* P63/mmc Mg(0001) on I-42d ZnGeP2(101): r2SCAN+rVV10 shortest interatomic distance across the interface 2.56 Å, interface dipole barrier -0.550 eV